Computed values

Crystal; System; Method; Remark; Result
monoclinic hafnium oxide; Pd_Hf defect, spin-polarized, total moment 0 μB at charge state -2 and 1 μB at charge state -3; DD-r²SCAN + one-dimensional multiphonon theory with HSE06 coupling; "other routes probably dominate; such values missed their lab check badly, and real capture can be far faster"; direct multiphonon-emission cross section for conduction-band electron capture at 300 K, q = -2 4.4e-22 cm²
4H-silicon carbide; Ag_i defect, M_tot = 1 μ_B at q = +2, M_tot = 0 μ_B at q = +1, metastable state at q = +1; r²SCAN + one-dimensional multiphonon theory with HSE06 coupling; such values missed their lab check badly, and real capture can be far faster; direct multiphonon hole capture cross-section at 300 K, charge state +1 1.9e-17 cm²
hexagonal gallium nitride; V_N defect, spin-polarized, total moment 1 μB at charge state +2 and 0 μB at charge state +1; DD-r²SCAN + one-dimensional multiphonon theory with HSE06 coupling; "one charge is never the lowest (negative U); depends on where the coupling is taken; such values missed their lab check badly, and real capture can be far faster"; direct multiphonon hole capture cross-section at 300 K, charge state +1 4e-19 cm²